HSE06 gives orthorhombic calcium gallium oxide Ca$_{3}$Ga$_{2}$O$_{6}$ (space group Pmc2$_{1}$) a computed band gap of 4.6 eV. HSE06 predicts that orthorhombic AlS (aluminium monosulfide) (space group Pnnm) has a computed band gap of 2.6 eV. HSE06 predicts that monoclinic Bi$_{7}$S$_{48}$Sb$_{24}$W (space group Cm) has a computed band gap of 0.9 eV. G0W0 with spin-orbit coupling gives Ba3In2O5F2 (space group I4/mmm) a computed band gap of 4.0 eV. HSE06 predicts that orthorhombic calcium oxide CaO$_{3}$ (space group Aea2) has a computed band gap of 4.8 eV. r²SCANh predicts that triclinic molybdenum indium aluminum antimonide MoIn$_{3}$Al$_{8}$Sb$_{12}$ (space group P1) has a computed band gap of 0.7 eV. r2SCAN gives triclinic bismuth tungsten oxide Bi$_{14}$WO$_{24}$ (space group P1) a computed band gap of 3.1 eV. HSE06 gives monoclinic bismuth scandium oxide BiScO$_{4}$ (space group P2/c) a computed band gap of 2.6 eV.